{"formula": "AgHSe", "sg": "Aem2", "xc": "r2SCAN+D3(BJ)", "remark": "without LO-TO splitting", "top zone-centre optical mode [cm-1]": 2354}
{"formula": "WRu2In", "sg": "P4/mmm", "xc": "PBEsol", "remark": "without LO-TO splitting", "top zone-centre optical mode [cm-1]": 193}
{"formula": "BaMg2Cu", "sg": "R3m", "xc": "PBEsol", "remark": "without LO-TO splitting", "top zone-centre optical mode [cm-1]": 270}
{"formula": "CaN2Cl2", "sg": "C2/m", "xc": "MACE-MPA-0+D3(BJ) (machine-learned potential)", "remark": "without LO-TO splitting", "top zone-centre optical mode [cm-1]": 2392}
{"formula": "Zn5Cu4", "sg": "I4/mmm", "case": "external pressure of 8 GPa", "xc": "SevenNet-l3i5 (machine-learned potential)", "remark": "doubtful: it relaxed to a cell whose proportions differ from the given one's by over 8%; without LO-TO splitting", "top zone-centre optical mode [cm-1]": 220}
{"formula": "WSe3", "sg": "Im-3", "xc": "PET-OMAD-S (machine-learned potential)", "remark": "without LO-TO splitting", "top zone-centre optical mode [cm-1]": 266}
{"formula": "BaMnGe", "sg": "P4/nmm", "case": "-1% (100) biaxial strain", "xc": "r²SCAN", "remark": "doubtful: this method may have relaxed the cell to another structure than the given one; without LO-TO splitting", "top zone-centre optical mode [cm-1]": 211}
{"formula": "YAuSSe", "sg": "Cmm2", "xc": "BEEF-vdW", "remark": "without LO-TO splitting", "top zone-centre optical mode [cm-1]": 279}
{"formula": "YPdP", "sg": "P63/mmc", "case": "on the lattice of LaPdP", "xc": "r²SCAN", "remark": "without LO-TO splitting", "top zone-centre optical mode [cm-1]": 237}
{"formula": "SnZnSe2", "sg": "R3m", "case": "external pressure of 1 GPa", "xc": "r2SCAN+D3(BJ)", "remark": "without LO-TO splitting", "top zone-centre optical mode [cm-1]": 252}
{"formula": "BaScCuS3", "sg": "Cmcm", "xc": "PBEsol", "remark": "without LO-TO splitting", "top zone-centre optical mode [cm-1]": 314}
{"formula": "Rh3Al5", "sg": "Fmm2", "xc": "PBEsol", "remark": "without LO-TO splitting", "top zone-centre optical mode [cm-1]": 427}
{"formula": "Ca2PdNiZn", "sg": "Imm2", "case": "+1.5% (001) biaxial strain", "xc": "r²SCAN", "remark": "without LO-TO splitting", "top zone-centre optical mode [cm-1]": 207}
{"formula": "NbTa3", "sg": "Immm", "case": "at 8 GPa", "xc": "PBEsol", "remark": "without LO-TO splitting", "top zone-centre optical mode [cm-1]": 204}
{"formula": "Ga5P2As3", "sg": "C2", "case": "using the In5P2As3 cell parameters", "xc": "r²SCAN", "remark": "without LO-TO splitting", "top zone-centre optical mode [cm-1]": 266}
{"formula": "TaCoAl5", "sg": "P4/mmm", "xc": "HSE06", "remark": "without LO-TO splitting", "top zone-centre optical mode [cm-1]": 403}